amorphous Ga-Zn oxide (Ga:Zn = 1:5), Zn atom (neighbours O at 1.95, 1.97, 1.99 and 2.02 Å; nearest metal Zn at 2.90 Å; 2.44 Å from the defect) at interstitial H (charge +1; as a hydroxyl; nearest metals Zn at 2.4 Å, Zn at 2.6 Å, Zn at 3.1 Å, Ga at 3.1 Å and Zn at 3.1 Å) by LAK ΔSCF on r2SCAN geometries (remark: not checked against measurements; a learned potential made the glass; without the cell's charged background, about 0.2 eV higher per unit of positive charge) => Zn 2p BE shift vs. mean Zn BE of the defect-free film 0.28 eV
amorphous Al2O3 on amorphous InGaZn4O7, Zn atom (bonded to 3 O at 1.92 to 2.04 Å and 1 S at 2.26 Å; bonded to the added S; 1.6 Å into the amorphous InGaZn4O7 from the interface) at an O vacancy with added S (charge 0; 0.1 Å into the amorphous Al2O3 from the interface) in a stack by r2SCAN ΔSCF on HSE06 geometries (remark: atoms' shifts narrowly missed their lab check; one small model of the interface; includes a wider rearrangement of the stack) => Zn 2p core-level shift relative to the same atom in the defect-free structure 0.04 eV